DFT results

Calculations on Co₂FeZr₂ (Immm) with SevenNet-l3i5 (machine-learned potential) yield a polycrystalline shear modulus in the Voigt-Reuss-Hill approximation of 20.62 GPa, a Young's modulus (Voigt–Reuss–Hill average) of 59.04 GPa, a ν_VRH of 0.431, a vL (polycrystal) of 4.762 km s⁻¹, a transverse sound velocity vt of the polycrystalline aggregate of 1.653 km s⁻¹ and a Debye temperature derived from elastic moduli of 223.6 K.

With PET-OMAD-S (machine-learned potential), we obtain for NaScTe₂ (P6₃/mmc) a polycrystalline shear modulus in the Voigt-Reuss-Hill approximation of 16.76 GPa, a Young's modulus (Voigt–Reuss–Hill average) of 43.33 GPa, an elastic modulus C11 of 67.14 GPa, an elastic modulus C12 of 20.28 GPa, an elastic modulus C13 of 21.37 GPa and an elastic modulus C33 of 54.74 GPa.